{"compound": "Cr2MoO6", "space_group": "P42/mnm", "method": "r²SCAN+rVV10", "density [g cm⁻³]": 5.37, "decomposition energy (negative if stable) [meV atom⁻¹]": -13, "E_coh [eV/atom]": 5.72}
{"compound": "CoNiBa2O5", "space_group": "I41md, No. 109", "method": "r2SCAN", "degree of spin polarisation of a current flowing in the best direction [%]": 0.0, "maximum altermagnetic splitting ΔE_max [eV]": 0.00, "mean altermagnetic band splitting [eV]": 0.000, "E(lowest non-altermagnetic order) − E(lowest altermagnetic order) [meV per magnetic atom]": -1.5}
{"compound": "AuAgGd", "space_group": "I4mm, No. 107", "method": "r2SCAN", "formation energy from the elements [eV/atom]": -0.58}
{"compound": "LuB3O6", "space_group": "C2, No. 5", "method": "r2SCAN", "net magnetization [μ_B/atom]": 0.00}
{"compound": "TaMo2B6", "space_group": "P6/mmm", "method": "PBE", "density [g cm⁻³]": 9.02, "decomposition energy (negative if stable) [meV atom⁻¹]": 96, "E_coh [eV/atom]": 6.89, "DOS at E_F [per eV per atom]": 0.42}
{"compound": "Mn2Cu2OSe2", "space_group": "I4/mmm, No. 139", "method": "r2SCAN", "formation energy from the elements [eV/atom]": -0.78}
{"compound": "VTaB4", "space_group": "Immm, No. 71", "method": "PBE", "formation energy from the elements [eV/atom]": -0.69}
{"compound": "Li2CoSiO4", "space_group": "Pc", "method": "PET-OMat, Reuss's bound at 300 K (on a structure that the potential relaxed and DFT didn't)", "bulk modulus in the Reuss approximation at 300 K computed with a machine-learned force field [GPa]": 78}